compound & symmetry & system & method & remark & result & observed \\
\hline
NaLiI₆O₁₆ & P-4, No. 81 & - & PBE & - & unit-cell parameter a 8.091 angstrom; unit-cell parameter c 6.029 angstrom; ρ_calc 4.406 g cm⁻³; average nearest-neighbor distance ⟨dNN⟩ 1.893 angstrom & - \\
Mn3Co3GaGe & P4mm & -1% uniaxial strain along [001] & PBEsol & - & unit-cell parameter a 3.828 angstrom; unit-cell parameter c 6.221 angstrom; ρ_calc 8.818 g cm⁻³; average nearest-neighbor distance ⟨dNN⟩ 2.428 angstrom; smallest first-neighbour distance of cobalt 2.415 angstrom; maximum first-shell bond length around cobalt 2.709 angstrom & - \\
Ge₂SiC & R3m, No. 160 & under an applied pressure of 4 GPa & PBE & - & unit-cell parameter a 3.401 angstrom; ρ_calc 4.970 g cm⁻³; average nearest-neighbor distance ⟨dNN⟩ 2.106 angstrom; smallest first-neighbour distance of germanium 2.028 angstrom; maximum first-shell bond length around germanium 2.378 angstrom; volume change -4.794 % & - \\
Ti₂V₂CN & C2/m, No. 12 & - & r²SCAN & - & unit-cell parameter a 9.092 angstrom; unit cell dimension b 6.845 angstrom; unit-cell parameter c 5.990 angstrom; ρ_calc 5.286 g cm⁻³; average nearest-neighbor distance ⟨dNN⟩ 2.022 angstrom; cell angle beta (conventional cell) 131.1 deg & - \\
ZrSiO4 & Cmmm & at 12 GPa & PBEsol & - & unit-cell parameter a 6.285 angstrom; unit cell dimension b 6.436 angstrom; unit-cell parameter c 2.921 angstrom; ρ_calc 5.152 g cm⁻³; average nearest-neighbor distance ⟨dNN⟩ 1.829 angstrom; smallest first-neighbour distance of silicon 1.744 angstrom & ZrSiO4 (zircon, I41/amd) at ambient pressure: density 4.56 g/cm³ \\
Mg₂PCl & R3m, No. 160 & - & PBE & - & unit-cell parameter a 4.251 angstrom; unit-cell parameter c 19.95 angstrom; ρ_calc 1.836 g cm⁻³; average nearest-neighbor distance ⟨dNN⟩ 2.475 angstrom; smallest first-neighbour distance of phosphorus 2.385 angstrom; maximum first-shell bond length around phosphorus 2.470 angstrom & - \\
TiWNi4 & C2/m & +1% biaxial strain in the (010) plane & PBE & - & unit-cell parameter a 8.647 angstrom; unit cell dimension b 2.718 angstrom; unit-cell parameter c 6.990 angstrom; ρ_calc 10.31 g cm⁻³; average nearest-neighbor distance ⟨dNN⟩ 2.567 angstrom; smallest first-neighbour distance of tungsten 2.586 angstrom & - \\
SnMgO₂ & P4mm, No. 99 & under an applied pressure of 4 GPa & PBE+D3(BJ) & - & unit-cell parameter a 3.830 angstrom; unit-cell parameter c 4.110 angstrom; ρ_calc 4.819 g cm⁻³; average nearest-neighbor distance ⟨dNN⟩ 2.045 angstrom; smallest first-neighbour distance of tin 2.198 angstrom; maximum first-shell bond length around tin 2.198 angstrom & - \\
Nb₂AlC MAX phase & - & +1.5% biaxial strain parallel to (0001) & PBE & - & unit-cell parameter a 3.163 angstrom; unit-cell parameter c 13.77 angstrom; ρ_calc 6.261 g cm⁻³; average nearest-neighbor distance ⟨dNN⟩ 2.366 angstrom; smallest first-neighbour distance of niobium 2.196 angstrom; maximum first-shell bond length around niobium 2.196 angstrom & unstrained Nb2AlC (P63/mmc): a = 3.107, c = 13.888 Å (polycrystal, aluminium-poor samples), density 6.5 g/cm³ \\
Mo₄S₃Se₂Te₃ & Pm, No. 6 & +1% biaxial strain parallel to (001) & PBE+D3(BJ) & - & unit-cell parameter a 5.741 angstrom; unit cell dimension b 3.342 angstrom; unit-cell parameter c 13.01 angstrom; ρ_calc 6.799 g cm⁻³; average nearest-neighbor distance ⟨dNN⟩ 2.499 angstrom; smallest first-neighbour distance of sulfur 2.389 angstrom & - \\
Ag₂InSn & P-6m2, No. 187 & - & PBE & - & unit-cell parameter a 3.317 angstrom; unit-cell parameter c 9.302 angstrom; ρ_calc 8.416 g cm⁻³; average nearest-neighbor distance ⟨dNN⟩ 2.991 angstrom & - \\
ordered Ge₀.₇₅Si₀.₂₅O₂ & C2, No. 5 & +1% axial strain in the [100] direction & PBE & - & unit-cell parameter a 7.276 angstrom; unit cell dimension b 7.179 angstrom; unit-cell parameter c 7.192 angstrom; ρ_calc 3.306 g cm⁻³; average nearest-neighbor distance ⟨dNN⟩ 1.709 angstrom; smallest first-neighbour distance of oxygen 1.635 angstrom & - \\
ZnIn₂GeO₆ & P-6m2, No. 187 & under an applied pressure of 16 GPa & PBE & - & unit-cell parameter a 3.353 angstrom; ρ_calc 6.801 g cm⁻³; average nearest-neighbor distance ⟨dNN⟩ 1.940 angstrom; mean distance between the zinc site and the 3 closest atoms 1.936 angstrom & - \\
Cr₃MnS₄ & P2/m, No. 10 & - & PBEsol & not the ground state; doubtful & unit-cell parameter a 5.527 angstrom & - \\
Ba₃MgV₂O₉ & P-3m1, No. 164 & - & PBE+U & - & unit-cell parameter a 5.676 angstrom; unit-cell parameter c 6.968 angstrom & - \\
AlBAs₂ & I2₁2₁2₁, No. 24 & - & r²SCAN & - & unit-cell parameter a 5.247 angstrom; unit cell dimension b 5.360 angstrom; unit-cell parameter c 20.45 angstrom; ρ_calc 4.333 g cm⁻³; average nearest-neighbor distance ⟨dNN⟩ 2.203 angstrom; smallest first-neighbour distance of arsenic 2.126 angstrom & - \\